Task: estimate the hybrid DFT (HSE06) result for B on Ga's site next to Fe on Ga's site in wurtzite GaN (space group P63mc) (charge 0, spin 5/2, about C1 symmetry, nucleus: N with 3 Ga at 1.95 Å and 1 Fe at 1.96 Å, 1.96 Å from the atom with the most spin).
Answer: ¹⁴N isotropic hyperfine coupling constant 5.27 MHz, ¹⁴N anisotropic hyperfine constant b (A∥ = a + 2b) 1.02 MHz, e²Qq/h (¹⁴N) -0.78 MHz, ηQ 0.11, site spin magnetisation (Voronoi-cell integration) 0.172 electrons and PAW-sphere s spin population of the atom 0.010 electrons

Q: What does PBEsol on HSE06 geometries give for a Li-on-Al substitution neighboring a S-on-N substitution in 2H-AlN (charge 0, spin 1/2, about Cs symmetry, nucleus: N with 4 Al at 1.89 to 1.90 Å, 2.87 Å from the atom with the most spin, mean of 2 alike)?
A: The ¹⁴N isotropic hyperfine coupling constant is 2.65 MHz, the ¹⁴N anisotropic hyperfine constant b (A∥ = a + 2b) is 3.02 MHz, the e²Qq/h (¹⁴N) is 0.28 MHz and the site spin magnetisation (Voronoi-cell integration) is 0.057 electrons.